Calculated properties

With r2SCAN+D3(BJ), we obtain for CHI3 [P6_3, no. 173] (pressurized to 8 GPa) an average volume per atom of 21.7 A^3/atom.

With HISS, we obtain for CoZr2Si3 [P6_3/mmc, no. 194] a DOS within ~0.4 eV of E_F of 0.381 states/eV per atom.

Calculations on NbV5Ta [P-1, no. 2] (pressurized to 5 GPa) with PET-OMat-S (machine-learned potential) yield an average volume per atom of 14.5 A^3/atom.

With r2SCAN, we obtain for MnCaO2 [P4/mmm, no. 123] (remark: not the ground state) a magnetic moment of 0.92 μB per atom.

With r2SCAN, we obtain for cubic K2TeBr6 a reciprocal of the direction-averaged inverse hole effective mass of 1.496 m₀.

Calculations on HfCdN2 [P3m1, no. 156] with LDA yield a minimum optical phonon frequency ω_min at the Γ point (imaginary modes negative) of 63.48 cm⁻¹.

Calculations on Au (-2.4% uniaxial deformation along [110]) with HSE06 yield a calculated band gap E_g of 0.00 eV. Measurements on unstrained Au (Fm-3m) find a band gap of 0 eV (a metal, no gap).

Calculations on Pt8Ru [I4/mmm, no. 139] with MACE-MPA-0 (machine-learned potential) yield an average volume per atom of 15.4 A^3/atom.